First-principles data

crystal & case & theory & remark & quadrupole coupling C_Q of ¹⁷O [MHz] \\
\hline
a-InGaZnO$_4$ obtained at a quenching rate of 270 K ps⁻¹ & O atom (bonded to 1 In, 1 Ga and 1 Zn; 3.52 Å from the defect) at interstitial H (charge -1; as H on metal; nearest metals Zn at 1.7 Å, In at 1.8 Å, Ga at 2.5 Å, Zn at 3.3 Å and Zn at 3.3 Å) & LAK on r²SCAN geometries & such values missed their lab check; a learned potential made the glass; usually not the lowest form at this charge & 3.71 \\